An O atom (neighbours Ga at 1.86 Å (which has 4 O), Zn at 2.02 Å (4 O), In at 2.19 Å (5 O), In at 2.26 Å (6 O); 2.57 Å from the defect) at an O vacancy (charge 0; the missing O was bonded to 2 In, 1 Ga and 1 Zn; nearest metals In at 2.1 Å, Zn at 2.2 Å, In at 2.3 Å, Ga at 2.4 Å and Zn at 3.3 Å) in amorphous InGaZnO4 was studied in r2SCAN with half a core hole (remark: such values missed their lab check; a learned potential made the glass), where its shift of the onset of the O K-edge absorption (relative to the same atom without the defect) equals -0.29 eV and its shift of the centroid of the O K-edge absorption (relative to the same atom without the defect) equals -0.13 eV.